Computed values

We ran DFT-HSE06 on hafnium tin carbide MAX phase (r2SCAN structure) and found that its mean Fermi velocity is 9.01 ×10⁵ m/s. We ran DFT-PBEsol on AgAuCd2 (Fm-3m) (r2SCAN structure) (remark: the lattice has imaginary phonons at 295 K in one or more functionals) and found that its mean Fermi velocity is 14.6 ×10⁵ m/s. We ran DFT-PBEsol on SrCdGe (Pnma) (r2SCAN structure, axes b < a < c) and found that its mean Fermi velocity is 4.04 ×10⁵ m/s. When Cu₄Na₃S₄ (Pbam) (r2SCAN structure, axes c < a < b) is calculated with DFT-r2SCAN, the mean Fermi velocity is 3.52 ×10⁵ m/s. We ran LAK on CuNb₄Si (P4/mcc) (r2SCAN structure) and found that its mean Fermi velocity is 3.02 ×10⁵ m/s. We ran r2SCAN with spin–orbit coupling on α-Bi₂Pd (C2/m) (r2SCAN structure, axes b < c < a) and found that its mean Fermi velocity is 6.21 ×10⁵ m/s. When hexagonal close-packed zirconium (r2SCAN structure) is calculated with LAK, the mean Fermi velocity is 5.09 ×10⁵ m/s. We ran DFT-HSE06 on OsLaSi₃ (I4mm) (r2SCAN structure) and found that its mean Fermi velocity is 6.93 ×10⁵ m/s. When La3Sn4 (Cmcm) (r2SCAN structure, axes a < b < c) is calculated with DFT-PBEsol, the mean Fermi velocity is 3.84 ×10⁵ m/s. We ran DFT-PBEsol on C54 TiSi2 (Fddd) (r2SCAN structure, axes a < b < c) and found that its mean Fermi velocity is 6.49 ×10⁵ m/s. We ran LAK on InPd₅P (P4/mmm) (r2SCAN structure) and found that its mean Fermi velocity is 7.01 ×10⁵ m/s. We ran LAK on YGa6 (P4/nbm) (r2SCAN structure) and found that its mean Fermi velocity is 11.2 ×10⁵ m/s. When CsCl-type AgSc (r2SCAN structure) is calculated with LAK, the mean Fermi velocity is 6.07 ×10⁵ m/s. When GaK (Pnma) (r2SCAN structure, axes b < c < a) is calculated with LAK, the mean Fermi velocity is 5.10 ×10⁵ m/s. When α-titanium (r2SCAN structure) is calculated with LAK (remark: the lattice has imaginary phonons at 295 K in one or more functionals), the mean Fermi velocity is 3.86 ×10⁵ m/s. When LaNi4B (P6/mmm) (r2SCAN structure) is calculated with LAK, the mean Fermi velocity is 3.90 ×10⁵ m/s. When Au₃K₂ (Immm) (r2SCAN structure, axes a < b < c) is calculated with DFT-r2SCAN, the mean Fermi velocity is 10.2 ×10⁵ m/s. We ran LAK on Pt₃Ta (Pmmn) (r2SCAN structure, axes a < c < b) and found that its mean Fermi velocity is 4.94 ×10⁵ m/s. When La₄B₄Cl₅ (C2/m) (r2SCAN structure, axes b < c < a) is calculated with LAK, the mean Fermi velocity is 7.57 ×10⁵ m/s. When PbPdCa (Pnma) (r2SCAN structure, axes b < a < c) is calculated with DFT-HSE06, the mean Fermi velocity is 6.98 ×10⁵ m/s. When Al₂Li₃ (R3̄m) (r2SCAN structure) is calculated with DFT-HSE06, the mean Fermi velocity is 10.7 ×10⁵ m/s. When Co₂ZrSi₂ (I4/mmm) (r2SCAN structure) is calculated with r2SCAN with spin–orbit coupling, the mean Fermi velocity is 5.12 ×10⁵ m/s. We ran LAK on In₂Zr (I4₁/amd) (r2SCAN structure) and found that its mean Fermi velocity is 6.31 ×10⁵ m/s. When ScRhGe (Pnma) (r2SCAN structure, axes b < a < c) is calculated with LAK, the mean Fermi velocity is 3.83 ×10⁵ m/s. We ran LAK on Pt₃Sb₂ (Ibam) (r2SCAN structure, axes c < a < b) and found that its mean Fermi velocity is 7.52 ×10⁵ m/s. When PdTiGe (Pnma) (r2SCAN structure, axes b < a < c) is calculated with DFT-PBEsol, the mean Fermi velocity is 2.12 ×10⁵ m/s. We ran r2SCAN with spin–orbit coupling on hexagonal tungsten carbide (r2SCAN structure) and found that its mean Fermi velocity is 5.17 ×10⁵ m/s. When CdPd₅As (P4/mmm) (r2SCAN structure) is calculated with DFT-r2SCAN, the mean Fermi velocity is 7.25 ×10⁵ m/s. We ran DFT-HSE06 on sudburyite (palladium antimonide) (P6₃/mmc) (r2SCAN structure) and found that its mean Fermi velocity is 11.3 ×10⁵ m/s. We ran DFT-HSE06 on TaZn2 (P63/mmc) (r2SCAN structure) and found that its mean Fermi velocity is 5.04 ×10⁵ m/s. When L12 Pt₃Lu (Pm3̄m) (r2SCAN structure) is calculated with r2SCAN with spin–orbit coupling, the mean Fermi velocity is 4.69 ×10⁵ m/s. We ran DFT-r2SCAN on HfAg (P4/nmm) (r2SCAN structure) and found that its mean Fermi velocity is 5.46 ×10⁵ m/s.